Calculated properties

[HSE06] (210)-oriented monoclinic Sr₂BN₂I surface in P2₁/m, 2 N termination above SrN₂, from the bulk band edges: electron affinity (EA) = 1.34 eV
[HSE06] Zr3GeO8 in I-42m, (112) surface, ending in O over O and 2 O, from the bulk band edges: electron affinity (EA) = 2.43 eV